Simulation summary

We ran transition-state theory on HSE06-D3(BJ)//r²SCAN+rVV10 on the reaction Si3H8(g) → Si2H5* + SiH3* (dissociative adsorption; Si2H5 goes to the Si adatom and SiH3 to the Si rest atom) at an adatom and the nearest rest atom (bare Si and bare Si) on clean adatom-reconstructed Si(111)-2×2 (periodic cell with a 1.54 nm² cross section) (remark: r2SCAN+rVV10 missed its lab check on barriers) and found that its log10 of the pseudo-first-order rate constant (s⁻¹) for reaction of a free site with the gas at 1 Torr and 400 °C is 2.1, its log10 of the pseudo-first-order rate constant (s⁻¹) for reaction of a free site with the gas at 1 Torr and 600 °C is 1.8, its log10 of the pseudo-first-order rate constant (s⁻¹) for reaction of a free site with the gas at 1 Torr and 800 °C is 1.7, its log10 of the pseudo-first-order rate constant (s⁻¹) for reaction of a free site with the gas at 1 Torr and 1000 °C is 1.7, its log10(kf/s⁻¹) at 400 °C starting from the adsorbed pre-reaction complex is 8.2 and its log10(kf/s⁻¹) at 600 °C starting from the adsorbed pre-reaction complex is 9.1.